First-principles data

amorphous InGaZnO4 cooled from the melt at 270 K/ps, O atom (bonded to 1 Ga and 2 Zn; 3.80 Å from the defect) at an O vacancy holding two H (charge +2; as one H on metal and a hydroxyl; the missing O was bonded to 1 In, 1 Ga and 2 Zn; nearest metals Ga at 1.8 Å, Zn at 2.1 Å, In at 2.3 Å, Zn at 2.5 Å and Zn at 3.3 Å)
functional: r2SCAN
remark: not checked against measurements; a learned potential made the glass; without the cell's charged background, about 0.2 eV higher per unit of positive charge; with the core hole its sign may differ
initial-state ΔBE(O 1s) vs. the O mean in the defect-free film: 0.21 eV
initial-state O 1s core-level binding energy shift relative to the same atom in the defect-free structure: -0.08 eV